| Crystal | Symmetry | Method | Density of states at the Fermi energy [per eV per atom] |
|---|---|---|---|
| orthorhombic Cu₅Sb₂ | Ibam, no. 72 | r2SCAN meta-GGA | 0.30 |